Computed values

Sn2Ge2TeSSe2 (Pm, no. 6) (superlattice with a 1 + 1 repeat) was studied in rev-vdW-DF2, where its formation energy equals -0.34 eV/atom.

LaY2AlO6 (R3, no. 146) was studied in SevenNet-0 (machine-learned potential), where its volume equals 13.9 Å³/atom.

A two-dimensional crystal of ScBiSe2Te (180°-twisted bilayer, Te-on-Sc stacking) was studied in PBE+D3(BJ), where its calculated smallest direct gap equals 0.379 eV.

Within GGA-PBEsol, B2TaNbO8 (Pmma) (2 + 2 superlattice) is found to have a calculated band gap of 2.92 eV.

Within AM05, ordered ZnSe0.5S0.5 (P3m1, no. 156) (superlattice with a 2 + 2 repeat) is found to have a calculated band gap of 1.52 eV.

Within r2SCAN+D3(BJ), ordered BeI0.5Br1.5 (Cm, no. 8) is found to have a density of 3.683 g/cm³, a mean distance to the nearest neighbour of 2.228 Å, a lattice constant a of 12.11 Å, a lattice constant b of 5.640 Å, a lattice constant c of 5.687 Å and a β of the conventional cell of 116.8 °.

Within r²SCAN, Zn6SSe5 (Cm, no. 8) is found to have a volume of 22.2 Å³/atom.

AgPtCuAl (P4/mmm, no. 123) (superlattice with a 2 + 2 repeat) was studied in GGA-PBEsol (remark: doubtful: the k-mesh, or the interpolation on it, may be too coarse), where its density of states within about 0.4 eV of the Fermi level equals 0.275 states/eV per atom.

Within GLLB-SC, CdMgZn2Se2S2 (Cmm2, no. 35) (superlattice with a 1 + 1 repeat) is found to have a hole mass (harmonic mean over directions) of 0.457 m_e.

CdZnSeS (P-4m2, no. 115) (superlattice with a 2 + 2 repeat) was studied in GGA-PBEsol, where its hole mass (harmonic mean over directions) equals 0.254 m_e.

Within MACE-MPA-0 (machine-learned potential), wurtzite AlP (P63mc) is found to have a volume of 20.8 Å³/atom.

Zn4SSeTe2 (P4mm) was studied in GGA-PBE, where its calculated band gap equals 0.00 eV.

Within r2SCAN+rVV10, NbWSe4 (P-6m2) is found to have a density of states within about 0.4 eV of the Fermi level of 0.375 states/eV per atom.

Within PBEsol+D3(BJ), Janus SnSSe (P3m1) is found to have a formation energy of -0.48 eV/atom.

HgZnSiSe4 (I-4, no. 82) was studied in PBE+D3(BJ)+U, where its hole mass (harmonic mean over directions) equals 0.577 m_e.

Within HSE06@PBE, a sheet of WSeTe (two layers, turned 180°, Se over Te) is found to have a calculated smallest direct gap of 1.436 eV.